DFT results

## Cs2Na2PoTe [Imma]
PBEsol results
energy of formation: -0.96 eV/atom

## TaGeSi [P4/mmm]
LAK results
energy of formation: -0.14 eV/atom

## ordered InSe0.75S0.25 [Cm]
r2SCAN+D3(BJ) results
energy of formation: -0.69 eV/atom

## HfSn2S4Se2 [P-3m1]
rVV10 results
energy of formation: -0.81 eV/atom

## Ti2MoAl3 [Cmmm]
r²SCAN results
energy of formation: -0.39 eV/atom

## LiTlZrF6 [P312]
HSE06 results
energy of formation: -3.30 eV/atom

## Ti2FeIr2NiAl2 [P-4m2]
HSE06 results
energy of formation: -0.85 eV/atom

## ordered PbSe0.5Te0.5 [P4/nmm]
WC results
energy of formation: -0.43 eV/atom